DFT results

We ran HSE06 on the boron-lithium pair (B_Mg–Li_Mg) in MgO (charge +1, spin 1/2, about Cs symmetry, nucleus: Mg with 6 O at 2.00 to 2.20 Å, 2.2 Å from the atom with the most spin) (remark: HSE06, which gave the structure, may spread the hole too far; the isotropic part lacks core polarization) and found that its ²⁵Mg Fermi contact term a_iso is 6.31 MHz and its anisotropic ²⁵Mg hyperfine coupling constant b (A∥ = a + 2b) is -0.82 MHz.

When Mg on Al's site next to Mg on Al's site in α-Al2O3 in R-3c (charge +1, spin 3/2, about C1 symmetry, nucleus: Mg with 6 O at 1.90 to 2.28 Å, part of the defect, 2.01 Å from the atom with the most spin) is calculated with HSE06 (remark: the ground state is unsure; the isotropic part lacks core polarization), the ²⁵Mg Fermi contact term a_iso is 1.54 MHz and the anisotropic ²⁵Mg hyperfine coupling constant b (A∥ = a + 2b) is 0.15 MHz.

We ran DD-PBE0 on HSE06 geometries on the magnesium-magnesium pair (Mg_Si–Mg_Si) in 4H-SiC (4H polytype, charge 0, spin 2, on the hexagonal site of Si and the quasi-cubic site of Si, about C1 symmetry, nucleus: Mg with 4 C at 2.06 to 2.13 Å, part of the defect, 2.06 Å from the atom with the most spin) (remark: a state with opposed spins is lower; the ground state is unsure; the isotropic part lacks core polarization) and found that its ²⁵Mg Fermi contact term a_iso is 4.38 MHz and its anisotropic ²⁵Mg hyperfine coupling constant b (A∥ = a + 2b) is 0.59 MHz.

When the magnesium-carbon pair (Mg_C–Cᵢ) in cubic diamond (C) (charge -1, spin 1/2, about Cs symmetry, nucleus: Mg with 11 C at 1.88 to 2.58 Å, part of the defect, 3.57 Å from the atom with the most spin) is calculated with HSE06 (remark: the isotropic part lacks core polarization), the ²⁵Mg Fermi contact term a_iso is -0.15 MHz and the anisotropic ²⁵Mg hyperfine coupling constant b (A∥ = a + 2b) is 0.07 MHz.

When the magnesium-titanium pair (Mg_Al–Ti_Al) in AlN (charge -1, spin 1/2, about Cs symmetry, nucleus: Mg with 4 N at 2.01 to 2.07 Å, part of the defect, 3.0 Å from the atom with the most spin) is calculated with DD-PBE0 on HSE06 geometries (remark: the isotropic part lacks core polarization), the ²⁵Mg Fermi contact term a_iso is 0.23 MHz and the anisotropic ²⁵Mg hyperfine coupling constant b (A∥ = a + 2b) is -0.17 MHz.

We ran DD-PBE0 on HSE06 geometries on the lithium-magnesium pair (Li_Ga–Mg_Ga) in GaN (charge -1, spin 1, about Cs symmetry, nucleus: Mg with 4 N at 2.02 to 2.05 Å, part of the defect, 2.04 Å from the atom with the most spin) (remark: the isotropic part lacks core polarization) and found that its ²⁵Mg Fermi contact term a_iso is 1.72 MHz and its anisotropic ²⁵Mg hyperfine coupling constant b (A∥ = a + 2b) is -0.37 MHz.